Calculations on interstitial hydrogen in amorphous indium zinc oxide (In:Zn = 1:3) (EF = E_CBM, μ = ½E(H2)) with HSE06 hybrid DFT (remark: a learned potential made the glass; the activation energy is too high, to judge by measurements) yield a sample-to-sample standard deviation of the sum of the lowest formation energy and the long-range migration barrier, charge state +1 of 0.12 eV.
With HISS, we obtain for V_O in a-In-Ga-Zn-O (In:Ga:Zn = 5:1:3) (EF = E_CBM, μ = ½E(O2)) (remark: a learned potential made the glass; not checked against measurements) a sample-to-sample standard deviation of the sum of the lowest formation energy and the long-range migration barrier, charge state +2 of 0.32 eV.
With DD-PBE0, we obtain for interstitial hydrogen in amorphous indium gallium oxide (In:Ga = 3:1) (EF = E_CBM, μ = ½E(H2)) (remark: a learned potential made the glass; the activation energy is too high, to judge by measurements) a sample-to-sample standard deviation of the sum of the lowest formation energy and the long-range migration barrier, charge state +1 of 0.09 eV.
With r2SCAN meta-GGA, we obtain for oxygen vacancy in amorphous mixed In–Ga oxide, metal ratio In:Ga = 2:1 (EF = E_CBM, μ = ½E(O2)) (remark: a learned potential made the glass; not checked against measurements) a sample-to-sample standard deviation of the sum of the lowest formation energy and the long-range migration barrier, charge state +2 of 0.34 eV.
Calculations on interstitial H in amorphous In-Ga-Zn oxide (In:Ga:Zn = 3:1:1) (Fermi level at the conduction band minimum, against ½H2) with HSE06 (relaxed in HSE06) (remark: a learned potential made the glass; the activation energy is too high, to judge by measurements) yield a sample-to-sample standard deviation of the sum of the lowest formation energy and the long-range migration barrier, charge state +1 of 0.13 eV.
With HISS, we obtain for an O vacancy in amorphous InGaZnO4 (cooled at 3 K/ps) (Fermi level at the conduction band minimum, against ½O2) (remark: a learned potential made the glass; not checked against measurements) a sample-to-sample standard deviation of the sum of the lowest formation energy and the long-range migration barrier, charge state +2 of 0.18 eV.